Simulation summary

- wurtzite gallium nitride, complex formed by Sc on the Ga site and a missing Ga atom, charge 0, spin 3/2, about Cs symmetry, nucleus: Ga with 4 N at 1.92 to 1.95 Å, 1.92 Å from the atom with the most spin, mean of 2 alike: hybrid DFT (HSE06) e²qQ/h for ⁶⁹Ga 10.2 MHz, η_EFG 0.21, net spin within the atom's Voronoi cell -0.005 electrons, s contribution to the site's PAW-sphere spin magnetisation -0.006 electrons, p-projected spin magnetization within the atom's PAW sphere -0.011 electrons, N_d↑ − N_d↓ in the atom's PAW sphere 0.009 electrons
- beta-Ga2O3 (C2/m), K on Ga's site, charge +1, spin 3/2, on the Ga site with 4 O at a mean 1.84 Å, about C1 symmetry, nucleus: Ga with 6 O at 1.93 to 2.09 Å, 1.98 Å from the atom with the most spin: r²SCAN on HSE06 geometries (remark: a lower, rearranged state exists) e²qQ/h for ⁶⁹Ga 12.2 MHz, net spin within the atom's Voronoi cell -0.008 electrons